Simulation summary

Within HSEsol, Ga4 S8 Sn1 in R3m is found to have a static permittivity of 14.5. Au1 La1 Tl2 in I4/mmm was studied in r²SCAN, where its shear modulus equals 18 GPa and its Young's modulus equals 48 GPa. Ruddlesden-Popper barium orthoplumbate was studied in HSE, where its net moment equals 0.00 μB per atom. Within HSE, TlAlF4 in C2/c is found to have a computed band gap of 5.50 eV.